DFT results

compound, symmetry, case, theory, remark, result
elementary step Mo(NH₃)(OH)* → Mo(H₂O)(NH₂)* on β-Mo₂N(001) with Mo/N termination, -, -, optB88-vdW//rev-vdW-DF2, this method puts whole depositions too far uphill, reaction energy (each species adsorbed separately) 0.38 eV
"cadmium-doped HfO₂ in the polar Pca2_1 phase, Cd on 6.25% of cation sites with compensating V_O on 3.12% of O sites", -, "stress-free, one quasi-random Hf30Cd2O62 cell, uniform polarization reversal with oxygen crossing the cation planes, through Pbcm", r2SCAN, not checked against measurements, "switching barrier 165.0 meV per formula unit; energy of the reversed state relative to the start, with the dopants left in place 0.1 meV per formula unit; spontaneous polarization (half the charge switched along c) 64.7 μC/cm²"
CH₃Br on Si-terminated h-MoSi₂(101̄1), -, -, rev-vdW-DF2, -, zero-point energy change on adsorption 0.02 eV; net Bader charge on the adsorbate 0.04 e; work function change on adsorption (one adsorbate per 1.07 nm²) -0.45 eV; highest harmonic wavenumber of the adsorbate 3101 cm-1
Ni in place of one Nb atom 4.1 Å below the Si-terminated NbSi2(10-12) surface, -, -, RPBE on rescaled rev-vdW-DF2 geometries, the same calculation in rev-vdW-DF2 missed its lab check on pure metals, "substitution energy (Ni taken from ferromagnetic solid Ni, Nb returned to solid Nb) 2.27 eV"
Si(100)-(2×1):H with one H per dimer atom, -, "etch step (*Si)2(*SiH)SiH + HCl(g) → (*Si)2SiHCl + *SiH2 (HCl breaking the Si-Si dimer bond; doped with As; As in place of a subsurface Si, two bonds from the site), 1.18 nm² cell", r2SCAN+rVV10, -, "change in the cell's outward dipole (at the transition state, from the surface before the step) -0.66 e Å; Hirshfeld charge of the reacting Cl atom (at the transition state) -0.20 e; Hirshfeld charge of the reacting H atom (at the transition state) -0.02 e"
the reaction SiF2I* → SiFI* + F* on Ni/Si-terminated NiSi(010) (axes b < a < c), -, -, r2SCAN+rVV10//rev-vdW-DF2, not checked against measurements, reaction energy (each species adsorbed separately) -0.77 eV
hydrolytic cleavage of the silicon–germanium bond of the SiGe model compound Si(GeH₃)(OH)₂-GeH₃ by H₃O⁺ in aqueous acid, -, "3 further explicit waters, etchant at 1 mol/L, an alternative to the lowest path found, associative path", r2SCAN-D4/SMD//B3LYP-D4, "this method missed its lab check; a structure keeps a stray imaginary mode; probably too high, as the hydronium must stay beside the bond; ωB97M-V's barriers for Ge and SiGe are far above those from measured etch rates", Gibbs energy barrier at 25 °C (largest rise from the reactants or any minimum reached first) 121.8 kJ/mol
Ge(110) with H termination away from the reaction site, -, "reaction Al(CH3)3(g) → Al(CH3)2* + CH3* (dissociative adsorption) at two bonded surface atoms (bare Ge and bare Ge), 1.36 nm² cell", r2SCAN+rVV10, -, length of the new Al-Ge bond in the product 2.49 Å; length of the new C-Ge bond in the product 1.97 Å
polar orthorhombic (Pca21) ZrO2 with N on 3.12% of the anion sites and H on 3.12% of the anion sites, -, "stress-free, Zr32O60N2H2 cell", PBEsol, not checked against measurements, mean optical permittivity 5.67
dissociation of adsorbed CH₃CH₂CH₂CH₃ into CH₃CH₂CH₂CH₂* and H* on Al-terminated Al₃Ti(110), -, -, RPBE//rev-vdW-DF2, not checked against measurements, reaction energy (each species adsorbed separately) 0.84 eV
Cu, "Fm3̄m, no. 225", "randomly located carbon interstitial defects (C_i), 5.8 per 100 lattice sites, atoms at rest, averaged over directions", PBEsol + Kubo-Greenwood, not checked against measurements, residual resistivity 44.3 μΩ cm; residual resistivity per defect concentration 7.7 μΩ cm per % of sites
tetragonal (P42/nmc) Hf0.5Zr0.5O2 with Ca on 3.12% of the cation sites and compensating vacancies on 1.56% of the O sites, -, "clamped to the polar phase's (111) plane at -2% biaxial strain, in its own lowest orientation, one quasi-random Zr16Hf15CaO63 cell", LDA, "the same calculation in r2SCAN+rVV10 missed its lab check; the tetragonal cell is distorted, and is tetragonal only on average", "mean static permittivity (at fixed strain) 27.3; static permittivity normal to the film (at fixed strain, with its fourfold axis at about 55° to the film's normal) 29.0; lowest principal static permittivity (at fixed strain) 21.9; middle principal static permittivity (at fixed strain) 29.0; highest principal static permittivity (at fixed strain) 31.0"
CH₂C* → CH₂* + C* on the Ni-terminated δ-Ni₂Si(100) surface (b < a < c), -, -, RPBE//rev-vdW-DF2, not checked against measurements, reaction energy (each species adsorbed separately) 1.15 eV
amorphous indium zinc oxide with an atomic In:Zn ratio of 5:1, -, "In atom (neighbours O at 2.00, 2.06, 2.10, 2.18 and 2.33 Å; nearest metal In at 3.24 Å; 2.87 Å from the defect) at interstitial H (charge +1; as a hydroxyl; nearest metals In at 2.5 Å, In at 2.6 Å, In at 2.7 Å, In at 2.9 Å and In at 3.0 Å)", r2SCAN, "such values missed their lab check, which had only other elements; a learned potential made the glass", quadrupole coupling C_Q of ¹¹⁵In -224 MHz; field-gradient asymmetry η 0.87
H_O (one H on an O site) in amorphous In-Ga-Zn oxide with In:Ga:Zn = 4:2:3, -, -, HISS, a learned potential made the glass; not checked against measurements; in r2SCAN it would probably ionise first at some sites, "standard deviation over sites of the lowest single-hop barrier (charge +1, from H on metal to a hydroxyl) 0.23 eV; standard deviation over sites of the lowest single-hop barrier (charge +1, H moves among the metals) 0.62 eV"
GaN, -, "missing Ga atom, charge -1, spin 1, about Cs symmetry, nucleus: Ga with 4 N at 1.86 to 1.98 Å, 3.85 Å from the atom with the most spin, mean of 2 alike", r2SCAN on HSE06 geometries, -, quadrupole coupling eQVzz/h of ⁶⁹Ga -26.2 MHz; net spin on the atom (in its Voronoi cell) 0.000 electrons